[HSE06 hybrid DFT] Rb6O2ClBr (Cmmm, orthorhombic), on the lattice of K6O2ClBr: theoretical bandgap energy = 1.94 eV
[r2SCAN meta-GGA] La2Fe2Al2C (C2/m, monoclinic): theoretical bandgap energy = 0.00 eV
[v2-sregTM] ZrScRu7 (Cm): theoretical bandgap energy = 0.00 eV
[r2SCANh] GaAlBi2 (Pmm2), -3% biaxial strain in the (001) plane: theoretical bandgap energy = 0.18 eV
[HSE06 hybrid DFT] VSi2 (I4/mmm), on the lattice of VGe2: theoretical bandgap energy = 0.00 eV [experimental value: unstrained VSi2 (P6222): band gap = 0 eV (a metal, no gap)]
[HSE12] PdCu2Al3 (P4/mmm, tetragonal), +0.8% biaxial strain in the (001) plane: theoretical bandgap energy = 0.00 eV
[DFT-LDA] Ba2Li6In (P-3m1, trigonal), +1.5% uniaxial strain along [0001]: theoretical bandgap energy = 0.00 eV
[PBEsol+DMFT] Co5Mn2 (C2/m, monoclinic), on the lattice of Co5Pd2: theoretical bandgap energy = 0.00 eV
[r2SCAN-L] La7O5F11 (C2, monoclinic): theoretical bandgap energy = 5.02 eV
[HSE06 hybrid DFT] InGa4P2As3 (Imm2, orthorhombic), -3% uniaxial strain along [010]: theoretical bandgap energy = 1.52 eV
[HSE06 hybrid DFT] MnB (Cmcm, orthorhombic), -0.8% biaxial strain in the (010) plane: theoretical bandgap energy = 0.00 eV [experimental value: unstrained MnB (Pnma): band gap = 0 eV (a metal, no gap)]
[HISS] MoRu3Ni2 (Amm2), -2% uniaxial strain along [100]: theoretical bandgap energy = 0.00 eV